According to r²SCAN+rVV10, Gd-for-Ga substitution at the (10-10) 180° domain wall of wurtzite-structure GaN (the zigzag inversion boundary IDB*, charge 0, one defect per 99 Å² of wall) has a minimum Gd bond length at the lowest-energy domain-wall site of 2.19 angstrom, a Q_B(Gd), lowest-energy site at the wall of 1.90 e, a distance from Gd to its nearest bonded neighbour in the preferred domain of 2.20 angstrom and a Bader charge on Gd in the energetically favored domain of 1.89 e.